First-principles data

When NaCuCl₂ [Pnma, no. 62] is calculated with r²SCAN, the theoretical smallest direct gap is 3.05 eV.